With BEEF-vdW, we obtain for CuAuO2 (P63/mmc) a density of states within about 0.4 eV of the Fermi level of 0.592 states/eV per atom, a spin polarisation near the Fermi level of 3.84 % and a largest spin moment on one atom of 0.657 μB. Calculations on Sn at the Al position (site 2 of 2) in D022 VAl3 (I4/mmm) (1 in 27) with HSE06 hybrid DFT yield a density of states within about 0.4 eV of the Fermi level of 0.099 states/eV per atom. Calculations on a neutral Ca-site vacancy (site 2 of 2) in Ca3Pt4Ga4 (I-42m) (33-atom cell) with LAK yield a density of states within about 0.4 eV of the Fermi level of 0.365 states/eV per atom. Calculations on Al at the Mg position in CaMgCu (Pbcm) (1 in 8) with r2SCAN meta-GGA yield a density of states within about 0.4 eV of the Fermi level of 0.479 states/eV per atom.